We ran r2SCAN on Pd₂RhO₄ (C2/m) and found that its ħω_p is 1.75 eV, its Fermi velocity v_F (rms) is 2.45 ×10⁵ m/s, its resistivity–mean free path product (ρλ) is 45.2 ×10⁻¹⁶ Ω m², its ħω_p,min is 1.13 eV, its ω_p,max is 2.44 eV and its electrical resistivity times electron mean free path (ρ·λ) for transport along the best axis is 25.9 ×10⁻¹⁶ Ω m².